Within GGA-PBEsol, monoclinic CdZn3SSe3 (Cm, #8) is found to have a direction-averaged hole mass mh (harmonic mean) of 0.242 m_e, a modulus of rigidity (Hill average) of 25.38 GPa, a modulus of elasticity (Hill average) of 67.24 GPa, a Poisson's ratio (Voigt–Reuss–Hill average) of 0.325 and a polycrystalline longitudinal sound velocity of 4.316 km/s.
Within r2SCAN+rVV10, NaAgAl2S4 (I-4) is found to have a direction-averaged hole mass mh (harmonic mean) of 1.817 m_e.
Within GGA-PBEsol, orthorhombic Fr2Cd2BrCl5 (Amm2, #38) is found to have a direction-averaged hole mass mh (harmonic mean) of 1.146 m_e and a frequency of the highest optical mode at Γ in the computed cell of 240.9 1/cm.
monoclinic Cs2AuScH6 (Cm, #8) was studied in GGA-PBEsol, where its direction-averaged hole mass mh (harmonic mean) equals 2.388 m_e.
Within GGA-PBEsol, tetragonal CsLiS (P4/nmm, #129) (remark: doubtful) is found to have a direction-averaged hole mass mh (harmonic mean) of 1.186 m_e.
Within r2SCAN+D3(BJ)+SOC, CuInCl4 (I-4) (remark: doubtful) is found to have a direction-averaged hole mass mh (harmonic mean) of 7.091 m_e.
Within HISS, orthorhombic Na2GeBrCl3 (Amm2, #38) is found to have a direction-averaged hole mass mh (harmonic mean) of 1.660 m_e and a frequency of the highest optical mode at Γ in the computed cell of 215.1 1/cm.
monoclinic BaCaS4 (P2/c, #13) was studied in GGA-PBEsol, where its direction-averaged hole mass mh (harmonic mean) equals 0.646 m_e, its modulus of rigidity (Hill average) equals 16.51 GPa, its modulus of elasticity (Hill average) equals 43.88 GPa, its frequency of the highest optical mode at Γ in the computed cell equals 453.0 1/cm, its Poisson's ratio (Voigt–Reuss–Hill average) equals 0.329 and its polycrystalline longitudinal sound velocity equals 4.408 km/s.
orthorhombic BaSrZn2O4 (Pmn21, #31) was studied in r2SCAN meta-GGA, where its direction-averaged hole mass mh (harmonic mean) equals 1.368 m_e, its frequency of the highest optical mode at Γ in the computed cell equals 662.5 1/cm and its E_mix (ref. SrZnO2 and BaZnO2, both Pnma) equals 12.20 meV atom⁻¹.
Within r2SCAN meta-GGA, rhombohedral Ti2Ni2GeSi (R3m, #160) is found to have a direction-averaged hole mass mh (harmonic mean) of 0.866 m_e.
trigonal LiRhS2 (P-3m1, #164) was studied in r2SCAN meta-GGA, where its direction-averaged hole mass mh (harmonic mean) equals 1.222 m_e.
rhombohedral BaMgTl2Cl6 (R-3, #148) was studied in r2SCAN meta-GGA, where its direction-averaged hole mass mh (harmonic mean) equals 2.005 m_e.
Within r2SCAN meta-GGA, tetragonal Ba4BiTeSBr (I-4m2, #119) is found to have a direction-averaged hole mass mh (harmonic mean) of 0.390 m_e.
Within TASK, orthorhombic Mg2PtO4 (Pbam, #55) (remark: doubtful) is found to have a direction-averaged hole mass mh (harmonic mean) of 2.563 m_e.
orthorhombic BaCd2S3 (Immm, #71) was studied in HSE06 hybrid DFT (remark: doubtful), where its direction-averaged hole mass mh (harmonic mean) equals 0.576 m_e.
orthorhombic KNaCa2I2Br4 (Amm2, #38) was studied in DFT-LDA (remark: doubtful), where its direction-averaged hole mass mh (harmonic mean) equals 1.080 m_e.
K2Tl3InBr6 (C2) was studied in r2SCAN meta-GGA (remark: doubtful), where its direction-averaged hole mass mh (harmonic mean) equals 0.838 m_e.
Within DFT-LDA, rhombohedral Sc2In2AlN5 (R-3m, #166) is found to have a direction-averaged hole mass mh (harmonic mean) of 0.645 m_e.
Within MGGAC, orthorhombic RbAuS2 (Pmmm, #47) is found to have a direction-averaged hole mass mh (harmonic mean) of 0.881 m_e.
Within GGA-PBEsol, InGaF6 (R-3) (remark: doubtful) is found to have a direction-averaged hole mass mh (harmonic mean) of 3.413 m_e.
Within r2SCAN+D3(BJ), trigonal LiAlSe2 (P-3m1, #164) is found to have a direction-averaged hole mass mh (harmonic mean) of 0.493 m_e.
monoclinic Li2SnPbBr6 (Pm, #6) was studied in GAM, where its direction-averaged hole mass mh (harmonic mean) equals 2.195 m_e.
Tl2SnZn2Te4 (C2/m) was studied in PBEsol+U (remark: doubtful: the gap is so narrow that the bands may be inverted), where its direction-averaged hole mass mh (harmonic mean) equals 0.286 m_e.
Mg4Sb5As3 (P1) was studied in GGA-PBEsol, where its direction-averaged hole mass mh (harmonic mean) equals 0.704 m_e, its modulus of rigidity (Hill average) equals 12.68 GPa, its modulus of elasticity (Hill average) equals 34.08 GPa, its frequency of the highest optical mode at Γ in the computed cell equals 290.4 1/cm, its E_mix (ref. MgSb2 and MgAs2, both Pna21) equals 7.370 meV atom⁻¹ and its Poisson's ratio (Voigt–Reuss–Hill average) equals 0.344.